Calculated properties

Calculations on Al1 Cl6 Tl3 (Cmc21) with r²SCAN+SOC yield a SOC-corrected r2SCAN band gap of 3.63 eV.
With r²SCAN+SOC, we obtain for NaLaTi2O6 (sodium lanthanum titanate) (R3) a SOC-corrected r2SCAN band gap of 2.70 eV.
Calculations on CaLaAl3O7 (Cmm2) with r²SCAN+SOC yield a SOC-corrected r2SCAN band gap of 5.05 eV.
Calculations on B1 Ba3 S7 V1 (Pnma) with r²SCAN+SOC yield a SOC-corrected r2SCAN band gap of 1.47 eV.